DFT results

- pyrochlore Y2Ge2O7 (space group Fd-3m): PBE formation energy -2.62 eV/atom
- tetragonal strontium ruthenium niobium oxide (Sr2RuNbO6) (space group I4/m): PBEsol formation energy -2.56 eV/atom
- Cr3Ru3B (space group Fd-3m): PBE formation energy 0.28 eV/atom
- orthorhombic CSi11 (space group C222): PET-OMat-S (machine-learned potential) formation energy 0.51 eV/atom
- tetragonal ZrHfSi2Se8 (space group I-4m2): r2SCAN (remark: doubtful: it includes the strain energy of another functional's geometry) formation energy -0.86 eV/atom
- hexagonal intermetallic NiCu (space group P-6m2): PBEsol formation energy 0.03 eV/atom
- orthorhombic MnRbAsO4 (space group Pnma): PBE+U formation energy -2.01 eV/atom
- tetragonal tantalum manganese carbide (TaMnC) (space group I-4m2): PBE (remark: not the ground state; doubtful: it includes the strain energy of another functional's geometry) formation energy -0.13 eV/atom
- hexagonal intermetallic TaAl (space group P-6m2): PBEsol formation energy -0.18 eV/atom [experiment: TaAl (phase not stated): formation enthalpy -19.2 kcal/mol, or -0.416 eV/atom (298 K)]
- tetragonal magnesium scandium niobium oxide (Mg2ScNbO6) (space group P4/mmm): SevenNet-l3i5 (machine-learned potential) formation energy -2.37 eV/atom
- BaH2 (space group Fm-3m): PBE+D3(BJ) (remark: doubtful: it includes the strain energy of another functional's geometry) formation energy -0.52 eV/atom [experiment: BaH2 (α, PbCl2 type, Pnma): formation enthalpy -172 kJ/mol (298 K)]
- Y6AlGaN8 (space group C2/m): SCAN (remark: doubtful: it includes the strain energy of another functional's geometry) formation energy -1.61 eV/atom
- tetragonal hafnium titanium nitride (HfTiN2) (space group P4/mmm): r2SCAN (remark: doubtful: it includes the strain energy of another functional's geometry) formation energy -1.95 eV/atom
- MnCuPd2 (space group Pmmm): PET-OMat-S (machine-learned potential) (remark: not the ground state) formation energy -0.22 eV/atom
- rhombohedral Al2PAs (space group R3m): WC formation energy -0.53 eV/atom
- rhombohedral WTaCSi (space group R3m): PBEsol formation energy -0.18 eV/atom
- orthorhombic magnesium cadmium zinc oxide (MgCdZn2O4) (space group Amm2): PBE formation energy -1.59 eV/atom
- monoclinic Ge3Hf3N8 (space group Pm): PBE (remark: doubtful: it includes the strain energy of another functional's geometry) formation energy -0.63 eV/atom
- rutile-type RuO2: r2SCAN formation energy -1.18 eV/atom [experiment: formation enthalpy -72 kcal/mol (298 K)]
- TiPN3 (space group Amm2): vdW-DF-cx formation energy -1.05 eV/atom
- monoclinic titanium molybdenum silicide (Ti3MoSi4) (space group Pm): PBE formation energy -0.63 eV/atom
- monoclinic In4PO4I (space group C2/m): LDA (remark: doubtful: it includes the strain energy of another functional's geometry) formation energy -1.19 eV/atom
- rhombohedral Mg2AsBr (space group R3m): r2SCAN+D3(BJ) formation energy -0.93 eV/atom
- orthorhombic GeTiSe4 (space group Cmmm): PBE formation energy -0.45 eV/atom